{"compound": "Cd₂HgS₂Te", "space_group": "Imm2", "method": "PET-MAD-S 1.6 (machine-learned potential)", "GH [GPa]": 14.18, "Young's modulus (Voigt–Reuss–Hill average) [GPa]": 38.89, "Poisson's ratio (Voigt–Reuss–Hill average)": 0.371, "longitudinal wave velocity of the polycrystalline aggregate [km/s]": 3.398, "polycrystalline transverse sound velocity [km/s]": 1.539, "Debye temperature derived from elastic moduli [K]": 169.1}
{"compound": "NbVMo₃", "space_group": "Cmcm", "method": "PET-MAD-S 1.6 (machine-learned potential)", "GH [GPa]": 71.04, "Young's modulus (Voigt–Reuss–Hill average) [GPa]": 186.7, "Poisson's ratio (Voigt–Reuss–Hill average)": 0.314, "longitudinal wave velocity of the polycrystalline aggregate [km/s]": 5.348, "polycrystalline transverse sound velocity [km/s]": 2.785, "Debye temperature derived from elastic moduli [K]": 370.9}
{"compound": "RuOsPO₅", "space_group": "C2/c", "method": "MACE-MPA-0 (machine-learned potential)", "GH [GPa]": 38.19, "Young's modulus (Voigt–Reuss–Hill average) [GPa]": 103.2, "maximum phonon frequency at Γ (simulation cell) [1/cm]": 910.9, "alloy formation enthalpy from the I41/amd parent compounds Os₂PO₅ and Ru₂PO₅ [meV per atom]": -11.66, "Poisson's ratio (Voigt–Reuss–Hill average)": 0.351, "longitudinal wave velocity of the polycrystalline aggregate [km/s]": 4.777}
{"compound": "AgInSbS₄", "space_group": "Imma", "method": "PET-OMat-S (machine-learned potential)", "GH [GPa]": 14.80, "Young's modulus (Voigt–Reuss–Hill average) [GPa]": 40.92, "Poisson's ratio (Voigt–Reuss–Hill average)": 0.382, "longitudinal wave velocity of the polycrystalline aggregate [km/s]": 4.055, "polycrystalline transverse sound velocity [km/s]": 1.771, "Debye temperature derived from elastic moduli [K]": 207.1}
{"compound": "Hf₂PdNiSi₂", "space_group": "R3m", "method": "MACE-MPA-0 (machine-learned potential)", "GH [GPa]": 55.77, "Young's modulus (Voigt–Reuss–Hill average) [GPa]": 149.2, "elastic stiffness constant C11 [GPa]": 226.0, "elastic stiffness constant C12 [GPa]": 116.3, "elastic stiffness constant C13 [GPa]": 114.7, "elastic stiffness constant C33 [GPa]": 238.2}
{"compound": "NaLa2TlSe4", "space_group": "P2/m", "method": "PET-OMat-S (machine-learned potential)", "GH [GPa]": 17.91, "Young's modulus (Voigt–Reuss–Hill average) [GPa]": 45.52, "Poisson's ratio (Voigt–Reuss–Hill average)": 0.271, "longitudinal wave velocity of the polycrystalline aggregate [km/s]": 3.231, "polycrystalline transverse sound velocity [km/s]": 1.811, "Debye temperature derived from elastic moduli [K]": 190.6}
{"compound": "PdCu5Ag3", "space_group": "Imm2", "method": "EAM (force field)", "GH [GPa]": 20.40, "Young's modulus (Voigt–Reuss–Hill average) [GPa]": 57.96, "maximum phonon frequency at Γ (simulation cell) [1/cm]": 199.4, "alloy formation enthalpy from the I4/mmm parent compounds PdCu₈ and PdAg₈ [meV per atom]": 47.59, "Poisson's ratio (Voigt–Reuss–Hill average)": 0.421, "longitudinal wave velocity of the polycrystalline aggregate [km/s]": 3.930}
{"compound": "Sr₂NiCu₃Si₂", "space_group": "P3m1", "method": "MACE-MPA-0 (machine-learned potential)", "GH [GPa]": 34.66, "Young's modulus (Voigt–Reuss–Hill average) [GPa]": 87.74, "elastic stiffness constant C11 [GPa]": 167.8, "elastic stiffness constant C12 [GPa]": 57.10, "elastic stiffness constant C13 [GPa]": 15.04, "elastic stiffness constant C33 [GPa]": 91.84}
{"compound": "Au₅Ag₄In₂", "space_group": "Pbam", "method": "SevenNet-l3i5 (machine-learned potential)", "GH [GPa]": 13.33, "Young's modulus (Voigt–Reuss–Hill average) [GPa]": 38.20, "Poisson's ratio (Voigt–Reuss–Hill average)": 0.432, "longitudinal wave velocity of the polycrystalline aggregate [km/s]": 2.944, "polycrystalline transverse sound velocity [km/s]": 1.016, "Debye temperature derived from elastic moduli [K]": 128.4}
{"compound": "Ti4Ir2Co4NiPtAl4", "space_group": "I-42m", "method": "PET-OMat-S (machine-learned potential)", "GH [GPa]": 56.50, "Young's modulus (Voigt–Reuss–Hill average) [GPa]": 153.2, "maximum phonon frequency at Γ (simulation cell) [1/cm]": 365.0, "alloy formation enthalpy from the P-4m2 parent compounds Ti₂IrCo₂PtAl₂ and Ti₂IrCo₂NiAl₂ [meV per atom]": 2.508, "Poisson's ratio (Voigt–Reuss–Hill average)": 0.355, "longitudinal wave velocity of the polycrystalline aggregate [km/s]": 5.280}
{"compound": "B1 AlN", "method": "SevenNet-0 (machine-learned potential)", "GH [GPa]": 150.2, "Young's modulus (Voigt–Reuss–Hill average) [GPa]": 380.3, "elastic stiffness constant C11 [GPa]": 341.9, "elastic stiffness constant C12 [GPa]": 235.0, "elastic stiffness constant C44 [GPa]": 290.5, "Poisson's ratio (Voigt–Reuss–Hill average)": 0.266, "experimental value": "AlN (P63mc): shear modulus 131 GPa (ceramic, average over several tests, plate impact tests), Poisson's ratio 0.25 (ceramic, 298 K); AlN (phase not stated): Young's modulus 320 GPa (298 K, sintered engineering ceramic, bending)"}
{"compound": "MnFe₅CoGe", "space_group": "Pm", "method": "MACE-MPA-0 (machine-learned potential)", "GH [GPa]": 67.83, "Young's modulus (Voigt–Reuss–Hill average) [GPa]": 179.4, "maximum phonon frequency at Γ (simulation cell) [1/cm]": 279.5, "alloy formation enthalpy from the R-3m parent compounds Fe₆CoGe and Mn₆CoGe [meV per atom]": 18.64, "Poisson's ratio (Voigt–Reuss–Hill average)": 0.323, "longitudinal wave velocity of the polycrystalline aggregate [km/s]": 5.633}
{"compound": "Ni3Te2Se4", "space_group": "C2/m", "method": "SevenNet-l3i5 (machine-learned potential)", "GH [GPa]": 19.77, "Young's modulus (Voigt–Reuss–Hill average) [GPa]": 55.15, "Poisson's ratio (Voigt–Reuss–Hill average)": 0.395, "longitudinal wave velocity of the polycrystalline aggregate [km/s]": 4.017, "polycrystalline transverse sound velocity [km/s]": 1.673, "Debye temperature derived from elastic moduli [K]": 209.3}
{"compound": "Sr₂Pd₂Ga", "space_group": "Fdd2", "method": "PET-OMAD-S (machine-learned potential)", "GH [GPa]": 21.79, "Young's modulus (Voigt–Reuss–Hill average) [GPa]": 57.41, "Poisson's ratio (Voigt–Reuss–Hill average)": 0.318, "longitudinal wave velocity of the polycrystalline aggregate [km/s]": 3.542, "polycrystalline transverse sound velocity [km/s]": 1.831, "Debye temperature derived from elastic moduli [K]": 213.4}
{"compound": "InTe", "space_group": "C2/m", "method": "PET-MAD-S 1.6+D3(BJ) (machine-learned potential)", "GH [GPa]": 12.92, "Young's modulus (Voigt–Reuss–Hill average) [GPa]": 33.10, "Poisson's ratio (Voigt–Reuss–Hill average)": 0.281}
{"compound": "Ga₇N₃As₄", "space_group": "R3", "method": "PET-OMAD-S (machine-learned potential)", "GH [GPa]": 55.65, "Young's modulus (Voigt–Reuss–Hill average) [GPa]": 140.5, "elastic stiffness constant C11 [GPa]": 185.4, "elastic stiffness constant C12 [GPa]": 60.85, "elastic stiffness constant C13 [GPa]": 47.80, "elastic stiffness constant C33 [GPa]": 201.2}
{"compound": "Ti3Ni3Ge2Si", "space_group": "P-62m", "method": "PET-OMat-S (machine-learned potential)", "GH [GPa]": 77.16, "Young's modulus (Voigt–Reuss–Hill average) [GPa]": 199.1, "elastic stiffness constant C11 [GPa]": 246.6, "elastic stiffness constant C12 [GPa]": 102.2, "elastic stiffness constant C13 [GPa]": 127.0, "elastic stiffness constant C33 [GPa]": 216.5}
{"compound": "BaPdGe₂", "space_group": "R-3m", "method": "MACE-MPA-0 (machine-learned potential)", "GH [GPa]": 20.13, "Young's modulus (Voigt–Reuss–Hill average) [GPa]": 54.44, "elastic stiffness constant C11 [GPa]": 112.7, "elastic stiffness constant C12 [GPa]": 59.42, "elastic stiffness constant C13 [GPa]": 35.04, "elastic stiffness constant C33 [GPa]": 82.45}
{"compound": "In₂Al₃P₃As₂", "space_group": "Imm2", "method": "MACE-MPA-0 (machine-learned potential)", "GH [GPa]": 34.17, "Young's modulus (Voigt–Reuss–Hill average) [GPa]": 89.46, "Poisson's ratio (Voigt–Reuss–Hill average)": 0.309, "empirically predicted hardness HV [GPa]": 5.160, "longitudinal wave velocity of the polycrystalline aggregate [km/s]": 5.669, "polycrystalline transverse sound velocity [km/s]": 2.980}
{"compound": "In3BiTe", "space_group": "P21/m", "method": "PET-MAD-S 1.6 (machine-learned potential)", "remark": "doubtful: it relaxed to a cell whose proportions differ from the given one's by over 8%", "GH [GPa]": 9.51, "Young's modulus (Voigt–Reuss–Hill average) [GPa]": 22.21, "Poisson's ratio (Voigt–Reuss–Hill average)": 0.167, "longitudinal wave velocity of the polycrystalline aggregate [km/s]": 1.885, "polycrystalline transverse sound velocity [km/s]": 1.191, "Debye temperature derived from elastic moduli [K]": 120.8}
{"compound": "Ag₂GeSSe₂", "space_group": "Cmc2₁", "method": "PET-OMat-S (machine-learned potential)", "GH [GPa]": 12.80, "Young's modulus (Voigt–Reuss–Hill average) [GPa]": 35.03, "Poisson's ratio (Voigt–Reuss–Hill average)": 0.368, "longitudinal wave velocity of the polycrystalline aggregate [km/s]": 3.414, "polycrystalline transverse sound velocity [km/s]": 1.560, "Debye temperature derived from elastic moduli [K]": 178.6}
{"compound": "IrCo₅Al₆", "space_group": "Cmmm", "method": "PET-OMat-S (machine-learned potential)", "GH [GPa]": 98.01, "Young's modulus (Voigt–Reuss–Hill average) [GPa]": 249.3, "Poisson's ratio (Voigt–Reuss–Hill average)": 0.272, "longitudinal wave velocity of the polycrystalline aggregate [km/s]": 6.465, "polycrystalline transverse sound velocity [km/s]": 3.620, "Debye temperature derived from elastic moduli [K]": 523.9}
{"compound": "Zr₂VMnGe₂", "space_group": "P-4m2", "method": "PET-OMat-S (machine-learned potential)", "GH [GPa]": 62.38, "Young's modulus (Voigt–Reuss–Hill average) [GPa]": 162.4, "elastic stiffness constant C11 [GPa]": 174.3, "elastic stiffness constant C12 [GPa]": 140.5, "elastic stiffness constant C13 [GPa]": 87.65, "elastic stiffness constant C33 [GPa]": 248.9}
{"compound": "Sr₂Ba₃CaN₂Sb₂", "space_group": "Fmmm", "method": "PET-OMat-S (machine-learned potential)", "GH [GPa]": 28.98, "Young's modulus (Voigt–Reuss–Hill average) [GPa]": 70.33, "maximum phonon frequency at Γ (simulation cell) [1/cm]": 360.1, "alloy formation enthalpy from the P4/mmm parent compounds SrCa₂NSb and SrBa₂NSb [meV per atom]": 20.11, "Poisson's ratio (Voigt–Reuss–Hill average)": 0.213, "longitudinal wave velocity of the polycrystalline aggregate [km/s]": 4.037}